First-principles data

Rb2PdSSe (Cmc21) by HSE06 hybrid DFT → calculated minimum direct energy gap 2.523 eV